Simulation summary

| formula | symmetry | system | theory | remark | result | experimental value |
|---|---|---|---|---|---|---|
| tetragonal Zr2MoAg | P4/mmm | - | DFT-LDA | - | N(E) within ~0.2 eV of E_F 0.812 states/eV per atom; mean Fermi velocity ⟨v_F⟩ 3.868 10⁵ m/s | - |
| cubic ordered SrZr0.5Hf0.5O3 | Fm-3m | - | mTASK | - | CBM effective mass 0.52 m₀ | - |
| rhombohedral TiWCSi | R3m | - | SOGGA11 | - | ΔE_f -0.46 eV per atom | - |
| cubic NaYCo4O8 | F-43m | biaxially strained by -3% in the (001) plane, cell otherwise fixed | GGA-PBEsol | doubtful | CBM effective mass 0.96 m₀ | - |
| tetragonal HfPdCo | I4mm | - | DFT-LDA | - | N(E) within ~0.2 eV of E_F 1.285 states/eV per atom; mean Fermi velocity ⟨v_F⟩ 1.761 10⁵ m/s; near-E_F spin polarization -41.59 %; largest atomic spin magnetic moment 0.912 μB | - |
| tetragonal La2Y2In2O | I4/mmm | - | MACE-MPA-0 (machine-learned potential) | - | bulk modulus B_0 53 GPa | - |
| Ti2Fe3Al | P4/mmm | - | PBEsol+DMFT | - | largest long-lived d-shell local moment in the paramagnetic state 0.261 μB; maximum instantaneous local moment of a d shell 1.665 μB; quasi-particle mass in units of the bare band mass 1.351 | - |
| IrCo5 | P-62m | - | GGA-PBEsol | - | shear sound speed (polycrystalline) 3.260 km s⁻¹; Debye temperature derived from elastic moduli 484.9 K | - |
| tetragonal VAg8 | I4/mmm | ferromagnetic order | GGA-PBEsol | - | ΔE_f 0.16 eV per atom | - |
| Ti2GeAs3 | P-4m2 | - | PET-MAD-S 1.6 (machine-learned potential) | - | ΔE_f -0.64 eV per atom | - |
| tetragonal CoPt6In | P4/mmm | - | DFT-LDA | not the ground state | N(E) within ~0.2 eV of E_F 1.240 states/eV per atom; near-E_F spin polarization -29.02 %; largest atomic spin magnetic moment 1.889 μB | - |
| monoclinic CoPSe4 | C2/m | - | vdW-DF-C09 | - | computed direct gap E_g,dir 0.433 eV | - |
| cubic Rb2ScRuO6 | Fm-3m | - | MACE-MPA-0 (machine-learned potential) | - | ΔE_f -1.83 eV per atom | - |
| Cs2UO4 | I4/mmm | - | r²SCAN | - | ΔE_f -2.84 eV per atom | formation enthalpy -461 kcal/mol (298 K) |
| trigonal CaTiSeO6 | P312 | - | SevenNet-l3i5 (machine-learned potential) | - | volume per atom 12.4 Å^3/atom | - |
| orthorhombic TiVCr2N4 | Pmm2 | under 4.5 GPa | GGA-PBEsol | doubtful | total magnetic moment per atom 0.41 μ_B/atom | - |
| monoclinic TaSn2S2Se4 | C2/m | sheared by +1.5% between the [010] and [100] axes | r²SCAN+D3(BJ) | - | mean NN distance 2.576 Å; min. S–1NN distance 2.556 Å; longest center-to-vertex distance in the S coordination polyhedron 2.610 Å | - |
| Ba3GeS4 | P4/mmm | - | HSE | - | volume per atom 30.1 Å^3/atom | - |
| orthorhombic WRu3 | Imm2 | - | r²SCAN | - | N(E) within ~0.2 eV of E_F 0.788 states/eV per atom; mean Fermi velocity ⟨v_F⟩ 4.961 10⁵ m/s | - |
| InAu2Sb | P-1 | - | r²SCAN | - | N(E) within ~0.4 eV of E_F 0.390 states/eV per atom; total-energy difference E − E(ordered Pm) 0.392 meV/atom | - |
| tetragonal Ga3N2As | I-4m2 | - | r²SCAN | - | bulk modulus B_0 133 GPa | - |
| tetragonal VCo2Pt | P4/mmm | - | r²SCAN-L | doubtful | computed VBM–CBM gap 0.00 eV | - |
| orthorhombic WMoAuAl5 | Pmm2 | - | HSE | - | volume per atom 15.1 Å^3/atom | - |
| tetragonal ordered SrTa0.5Nb0.5NO2 | P4bm | - | MACE-MPA-0 (machine-learned potential) | - | ΔE_f -2.40 eV per atom | - |